{"formula": "2H-WSe2", "case": "hydrogen–rhenium complex (H_i–Re_W), 2H polytype, at the measured lattice, charge 0, atom: Se with 2 W at 2.52 to 2.58 Å and 1 Re at 2.58 Å, 2.5 Å from the defect", "xc": "DFT-r2SCAN", "net Bader charge on Se in the ground state [e]": -0.47, "Bader charge difference Δq of Se (defective minus pristine crystal) [e]": 0.07}